First-principles data

CoFeB (Cm) by MACE-MPA-0 (machine-learned potential) → bulk modulus 234 GPa
CrAl3O6 (R3) by PBE+U → volume 9 Å³/atom
cubic double perovskite GaSr2SbO6 by DFT-PBEsol → lattice constant a 7.883 Å, density 6.273 g/cm³, mean distance to the nearest neighbour 2.131 Å; vs expt.: a = 7.892 Å (cubic); GaSr2SbO6 (tetragonal, I4/m): density = 6.22 g/cm³
SnZnCdO4 (Pmma) by DFT-PBE → shear modulus (Hill average) 47.95 GPa, Young's modulus (Hill average) 128.1 GPa, Poisson's ratio (Hill average) 0.336, longitudinal speed of sound in a polycrystal 5.497 km/s, transverse speed of sound in a polycrystal 2.735 km/s